Simulation summary

* CdHfO3 (space group R32), R3 order with 12% unlike pairs: GGA-PBEsol energy per atom referenced to the R-3 atomic arrangement 155.0 meV per atom
* trigonal F$_6$NiRh (space group P-3): DFT-LDA (remark: doubtful: it includes the strain energy of another functional's geometry) energy per atom referenced to the R-3 atomic arrangement 11.52 meV per atom
* trigonal O$_6$TeW (space group P3): HSEsol (remark: doubtful: it includes the strain energy of another functional's geometry) energy per atom referenced to the R-3 atomic arrangement -0.896 meV per atom
* BiInF6 (space group P-3): WC (remark: doubtful: it includes the strain energy of another functional's geometry) energy per atom referenced to the R-3 atomic arrangement 5.226 meV per atom
* trigonal Cl$_6$MgTi (space group P3): HSE06 hybrid DFT energy per atom referenced to the R-3 atomic arrangement 16.66 meV per atom
* trigonal AgNiSn$_6$ (space group P-3): HSE06 hybrid DFT (remark: doubtful: it includes the strain energy of another functional's geometry) energy per atom referenced to the R-3 atomic arrangement 30.52 meV per atom
* AuAgF6 (space group P-3): GGA-PBEsol (remark: doubtful: two programs disagree under PBEsol) energy per atom referenced to the R-3 atomic arrangement 41.94 meV per atom
* trigonal F$_6$InTl (space group P-3): HSE06 hybrid DFT energy per atom referenced to the R-3 atomic arrangement -1.781 meV per atom
* Hf6NO (space group P-3): LAK (remark: doubtful: it includes the strain energy of another functional's geometry) energy per atom referenced to the R-3 atomic arrangement 4.649 meV per atom
* trigonal Br$_6$CdSn (space group P-3): LAK (remark: doubtful: it includes the strain energy of another functional's geometry) energy per atom referenced to the R-3 atomic arrangement 12.88 meV per atom
* trigonal CuF$_6$Mo (space group P-3): r2SCAN meta-GGA (remark: doubtful: it includes the strain energy of another functional's geometry) energy per atom referenced to the R-3 atomic arrangement 173.3 meV per atom